DFT results

Compound & Symmetry & Case & Method & Result \\
\hline
Sn4S3O5 & P1 & - & GGA-PBE & cell volume per atom 16.5 A^3/atom \\
ordered Ge$_{0.7}$Si$_{0.3}$ & Cm & arsenic-for-silicon substitution (site 2 of 3), 1 in 9 & GGA-PBE & unit-cell edge length a 6.997 Å; b lattice parameter 4.037 Å; c 16.52 Å; doped-site bond distance d$_{avg}$, averaged over the 4 nearest neighbours 2.529 Å; ΔV/V (per-atom volumes) 1.352 % \\
4H-germanium & - & substitutional indium dopant (site 1 of 2), 3.12% In & RPBE & calculated E$_{gap}$ (HOMO-LUMO) 0.000 eV \\
Ca$_4$PAsI$_2$ (010) & C2/m & 8.7 Å film & GGA-PBE & mean distance to the closest neighbouring atom 2.903 Å; slab thickness d between the centres of the outermost atoms 6.672 Å; minimum nearest-neighbour distance 2.719 Å \\